Calculated properties

With r²SCAN+rVV10, we obtain for a neutral Si atom on As's site in clean InAs(110) (1.57 nm² cell) an average Si-host bond distance d_avg (surface atomic layer) of 2.58 Å, a mean Si–host bond length d_avg at a site in the second atomic layer of 2.57 Å, a mean Si–host bond distance with Si in the 3rd atomic layer of 2.57 Å, a ⟨d(Si–host)⟩, layer 4 of 2.56 Å and a mean Si-host bond distance (Si in the 6th atomic layer) of 2.55 Å.